Compound; Symmetry; System; Functional; Frequency of the lowest Γ-point optical mode (negative values denote imaginary frequencies) [cm^-1]
PbHgSe2; -; atomically thin sheet, strained -0.75% along both in-plane axes; PET-MAD-S 1.6 (machine-learned potential); 11.93
tetragonal NaGa4; #139; under uniaxial strain of -0.5% in the [001] direction; PET-OMat-S (machine-learned potential); 48.69